DFT results

Task: estimate the DFT-r2SCAN result for IrNi₅ in P6̄2m (at 16 GPa) (remark: doubtful).
Answer: volume 10.6 Å³/atom